rSCAN predicts that the neutral point defect P_As (next to 1 Al and 3 In) in Al2In3PAs4 (space group Cm) (30 atoms per supercell, pure elements as reference) (remark: doubtful: it includes the strain energy of another functional's geometry) has a ΔEf of -0.14 eV.

r²SCAN+D3(BJ) gives Ge3C2S2 (space group P3) (remark: doubtful: the cell's symmetry or starting geometry may have kept it from a lower structure) an average DOS within approximately ±0.4 eV of the Fermi level of 0.157 states/eV per atom.

As measured, CuBr (F-43m) has a band gap of 2.94 eV (298 K). revPBE+U predicts that γ-CuBr (space group F-43m) has a calculated energy gap of 1.44 eV.

PET-OMat-S (machine-learned potential) gives K2Cs3Cl5 (space group P4/mmm) an E_form of -2.04 eV atom⁻¹.

r2SCAN meta-GGA gives In2PN (space group P-4m2) an incompressibility of 94 GPa.

r2SCAN meta-GGA gives the point defect Si_Bi in a sheet of bismuth telluroiodide (with 25% silicon and +0.75% equibiaxial strain in the sheet plane) a calculated HOMO-LUMO energy gap ΔEHL of 0.721 eV.

DFT (PBEsol) gives Co12WNbTa2 (space group I4/mmm) a volume per atom of 11.4 A^3/atom.

DFT (PBEsol) predicts that the neutral point defect V_Sn in cesium tin(IV) chloride (space group Fm-3m) (36 atoms per supercell, pure elements as reference) (remark: doubtful: it includes the strain energy of another functional's geometry) has a ΔEf of 8.04 eV.